Simulation summary

According to r²SCAN, TeO3 (R-3c, #167) has a Frohlich mass (hole) of 4.9 mₑ and an electron Fröhlich mass of 0.53 mₑ.

At the r²SCAN level, HoBi2O4I (P4/mmm, #123) shows a Ho c-axis RMS displacement at 298 K of 0.089 Å, an rms thermal displacement of Ho atoms normal to the c axis at 298 K of 0.071 Å, a Bi c-axis RMS displacement at 298 K of 0.077 Å, an rms thermal displacement of Bi atoms normal to the c axis at 298 K of 0.074 Å, an O c-axis RMS displacement at 298 K of 0.095 Å and an rms thermal displacement of O atoms normal to the c axis at 298 K of 0.080 Å.